diamond cubic Si (Fd-3m), interstitial Ta, charge +1, spin 1, about C3v symmetry, nucleus: Si with 4 Si at 2.35 to 2.36 Å, 4.52 Å from the atom with the most spin, mean of 3 alike / PBEsol on HSE06 geometries (remark: the ground state is unsure; sensitive to the k-mesh) / local spin population from Voronoi analysis 0.009 electrons
α-quartz SiO2 (P3221), F on O's site next to Sn on Si's site, charge 0, spin 1/2, about C1 symmetry, nucleus: F with 1 Si at 1.58 Å, part of the defect, 2.9 Å from the atom with the most spin / HSE06 hybrid DFT / local spin population from Voronoi analysis 0.000 electrons
monoclinic HfO₂, Vac_O–La_Hf pair, charge -2, spin 1/2, on the O site with 3 Hf at a mean 2.08 Å, about C1 symmetry, nucleus: Hf with 6 O at 2.13 to 2.44 Å, with the most spin / HSE06 hybrid DFT / local spin population from Voronoi analysis 0.380 electrons / Ns↑ − Ns↓ in the atom's PAW sphere 0.004 electrons / integrated p spin density inside the atomic PAW sphere 0.006 electrons / d-projected spin magnetization within the atom's PAW sphere 0.256 electrons
4H-SiC, Hᵢ–O_C pair, 4H polytype, charge 0, spin 1/2, on the quasi-cubic site of C, about C1 symmetry, nucleus: C with 4 Si at 1.88 to 1.89 Å, 4.66 Å from the atom with the most spin / DD-PBE0 on HSE06 geometries (remark: this charge is never the stable one) / local spin population from Voronoi analysis 0.015 electrons
zinc-blende Si₀.₅Ge₀.₅, Vac_Si–C_Si pair, an ordered alloy, charge +1, spin 1/2, about Cs symmetry, nucleus: Si with 4 Ge at 2.40 to 2.41 Å, 6.12 Å from the atom with the most spin, mean of 2 alike / r2SCAN on HSE06 geometries (remark: sensitive to the k-mesh) / local spin population from Voronoi analysis 0.014 electrons
β-Si3N4 (P63/m), C on N's site next to interstitial H, charge -1, spin 1/2, on the N site with 3 Si at a mean 1.74 Å, about Cs symmetry, nucleus: Si with 4 N at 1.73 to 1.84 Å, with the most spin, mean of 2 alike / r2SCAN on HSE06 geometries (remark: this charge is never the stable one) / local spin population from Voronoi analysis 0.219 electrons
beta-Ga2O3 (C2/m), Cu on Ga's site, charge -1, spin 1/2, on the Ga site with 6 O at a mean 2.00 Å, about C1 symmetry, nucleus: Cu with 6 O at 1.95 to 2.25 Å, part of the defect and with the most spin / PBEsol on HSE06 geometries / local spin population from Voronoi analysis 0.644 electrons
wurtzite GaN, Fe_Ga, charge 0, spin 5/2, about C3v symmetry, nucleus: Fe with 4 N at 1.96 to 1.97 Å, part of the defect and with the most spin / r2SCAN on HSE06 geometries / local spin population from Voronoi analysis 3.993 electrons
HfSiO4 (I41/amd), vacancy of O next to a vacancy of O, charge +1, spin 1/2, about C2v symmetry, nucleus: Hf with 6 O at 2.09 to 2.21 Å, 2.93 Å from the atom with the most spin / PBEsol on HSE06 geometries / local spin population from Voronoi analysis 0.112 electrons
cubic GaAs, Hᵢ–Vac_Ga pair, charge -1, spin 1/2, about Cs symmetry, nucleus: Ga with 4 As at 2.43 to 2.47 Å, 2.43 Å from the atom with the most spin, mean of 2 alike / PBEsol on HSE06 geometries (remark: probably depends on the cell's size) / local spin population from Voronoi analysis 0.007 electrons
bixbyite In₂O₃, Fe_In, charge +2, spin 3/2, on the In site with 6 O at a mean 2.18 Å, about S6 symmetry, nucleus: In with 6 O at 2.10 to 2.33 Å, 3.33 Å from the atom with the most spin, mean of 6 alike / HSE06 hybrid DFT / local spin population from Voronoi analysis 0.006 electrons / Ns↑ − Ns↓ in the atom's PAW sphere 0.002 electrons / integrated p spin density inside the atomic PAW sphere 0.004 electrons / d-projected spin magnetization within the atom's PAW sphere 0.001 electrons
ordered Hf₀.₅Zr₀.₅O₂ (Pc), Cu_Hf, polar orthorhombic phase, Hf and Zr in alternate (001) planes, charge +2, spin 3/2, about C1 symmetry, nucleus: Zr with 7 O at 2.02 to 2.27 Å, 4.8 Å from the atom with the most spin / DD-PBE0 on HSE06 geometries (remark: a lower, rearranged state exists) / local spin population from Voronoi analysis -0.016 electrons
rutile SnO2 (P42/mnm), Al on Sn's site, charge 0, spin 1/2, about C2v symmetry, nucleus: Sn with 6 O at 2.07 to 2.10 Å, 3.67 Å from the atom with the most spin, mean of 2 alike / r2SCAN on HSE06 geometries / local spin population from Voronoi analysis -0.002 electrons
zinc-blende InP, Vac_In, charge 0, spin 1/2, about Cs symmetry, nucleus: In with 3 P at 2.59 to 2.60 Å, with the most spin / HSE06 hybrid DFT (remark: a lower, rearranged state exists; the state is in doubt) / local spin population from Voronoi analysis 0.370 electrons / Ns↑ − Ns↓ in the atom's PAW sphere 0.145 electrons / integrated p spin density inside the atomic PAW sphere 0.157 electrons / d-projected spin magnetization within the atom's PAW sphere -0.002 electrons